- monoclinic KNaLi2Be4Sb3P (Cm): PBE0 (remark: doubtful: it includes the strain energy of another functional's geometry) energy of mixing from KNaLi2Be4P4 and KNaLi2Be4Sb4 in the C2/m structure 22.65 meV/atom